the reaction N2H4* → 2 NH2* on Ru(0001) precovered with 2.5 acac per nm² (1.59 nm² cell, acac: acetylacetonate) was studied in optB88-vdW//rev-vdW-DF2 (remark: not checked against measurements), where its ΔE_rxn (species adsorbed separately) equals -1.04 eV.
the loss of one Cl atom from adsorbed MoCl2 to the Mo(110) surface, leaving MoCl* and Cl*, at a nitrogen precoverage of 7.1 atoms per nm² (slab area 1.12 × 10⁻¹⁴ cm² per cell) was studied in r2SCAN+rVV10//rev-vdW-DF2 (remark: this method puts whole depositions too far uphill; the layer rearranges into a higher form than its reference, and a lower one may exist), where its ΔE_rxn (species adsorbed separately) equals -0.23 eV.
the reaction CH2CH* + O* → C2H2* + OH* on the Rh(111) surface was studied in RPBE//rev-vdW-DF2 (remark: not checked against measurements), where its ΔE_rxn (species adsorbed separately) equals -0.05 eV.
the decomposition of surface-bound WO2Cl2 to surface-bound WOCl2 and oxygen adatom on W(110) was studied in r2SCAN+rVV10//rev-vdW-DF2 (remark: this method puts whole depositions too far uphill; a pose with a barely broken bond is lower), where its ΔE_rxn (species adsorbed separately) equals -0.80 eV.
the reaction CH2CHCHCH2O* + O* → CH2CHCHCHO* + OH* on the Ir(211) surface was studied in rev-vdW-DF2 (remark: not checked against measurements), where its ΔE_rxn (species adsorbed separately) equals -0.38 eV.
Within r2SCAN+rVV10, the reaction O-H* + CoCp2 → O-Co(C5H5)* + CpH (CoCp2 = bis(cyclopentadienyl)cobalt) at a full inhibitor layer of bis(dimethylamino)dimethylsilane (bound by SiMe2(NMe2)2 + H* → SiC4H12N* + C2H7N; 2.1 per nm²), less one molecule per cell, on non-crystalline SiO2 with 4.1 surface OH groups per square nanometer (1.45 nm² of surface per supercell) (remark: not checked against measurements; one patch of a glass that a learned potential made; the reference layer relaxed to a lower form; the slab has a lower form) is found to have a ΔE_rxn (separated reactants → adsorbed products) of -0.34 eV and an overall reaction energy, separated reactants to separated products of 0.60 eV.